Compound & System & Theory & Remark & Result \\
\hline
amorphous SiO$_2$ slab bearing 4.1 OH per square nanometer of surface & band of the O-H stretch of weakly hydrogen-bonded OH bonded to Si (one mode per cell) at the reacting site before the step O-H* + (O)2MoCl3* → (O)3MoCl2* + HCl (earlier: MoCl5 binds at O-H and loses Cl as HCl, then the grafted group loses Cl as HCl to another O-H), 1.5 nm² cell & DFT (PBEsol) & one small patch, and a learned potential made the glass & avg. bond length (stretching bonds) 0.987 angstrom \\
hexafluoroacetylacetone (enol form) adsorbed on clean GaN(10$\bar{1}$0) & coverage 1.01 per nm², reacted: split into C5HO2F6 (on Ga and N) and H (on N), 1 O-H bond opened & HSE06-D3//r2SCAN+rVV10 & not checked against measurements; other products may be lower & reaction energy for chemisorption from the gas, with reaction at the surface (negative = exothermic) -4.13 eV \\
uncoated RuAl(110) substrate & ordered monolayer of the thiol C12H10S (R-SH → RS* + ½ H2, R = biphenyl-4-yl), 3.19 molecules per nm², 2 per cell & rev-vdW-DF2 & this kind of calculation missed its lab check; r2SCAN+rVV10's magnetism here may be an artefact; such changes were mostly too negative; a ring has leant over, and binds through its carbons & work function shift ΔΦ on coating -1.15 eV \\
amorphous GaZnO_x (Ga/Zn = 1/1) & Ga atom (bonded to 4 O; 2.74 Å from the defect) at an O vacancy holding two H (charge +2; as one H on metal and a hydroxyl; the missing O was bonded to 2 Ga and 1 Zn; nearest metals Ga at 1.8 Å, Zn at 2.2 Å, Ga at 2.9 Å, Zn at 3.1 Å and Ga at 3.2 Å) & LAK on r2SCAN geometries & such values missed their lab check; a learned potential made the glass & ⁷¹Ga quadrupole coupling constant (C_Q) 9.7 MHz \\